| crystal | symmetry | system | method | remark | result |
|---|---|---|---|---|---|
| BSb | - | sheet | r2SCAN+D3(BJ) | - | E<sub>vac</sub> − E<sub>CBM</sub> 4.21 eV |
| CoRuAl | F-43m | - | LAK | - | mean Fermi speed 4.708 10⁵ m/s; highest spin moment of any atom 2.178 Bohr magnetons |
| MgSnO2 | P42mc | - | PBE+D3 | doubtful: it includes the strain energy of another functional's geometry | energy relative to the Imma ordering 23.96 meV/atom |
| TaSF<sub>2</sub> | P4/mmm, #123 | +2% (001) biaxial strain | DFT-PBEsol | - | a-axis length 4.131 Å; unit cell dimension c 4.655 Å; calculated density 5.247 g/cm³; average nearest-neighbor distance ⟨d<sub>NN</sub>⟩ 2.131 Å; minimum distance from S to its nearest neighbors 2.327 Å; longest S bond length in the first coordination shell 2.327 Å |